## CuCoMnSe3 (copper cobalt manganese selenide) [P21/m, #11]
r²SCAN+rVV10 results
logarithmic derivative of the magnetic moment with respect to volume: 0.31
bulk modulus (K): 25.3 GPa